Crystal & Symmetry & Functional & K0 [GPa] \\
\hline
monoclinic GeN₃Sc₃ & P2₁/m & DFT-r2SCAN & 122 \\
Ta4Nb4NiBeSi2 & P4 & DFT-r2SCAN & 208 \\
monoclinic Hf₅O₂ & C2/c & DFT-r2SCAN & 168 \\
rhombohedral AuClIn₂S₃ & R3̄m & r2SCAN+rVV10 & 67 \\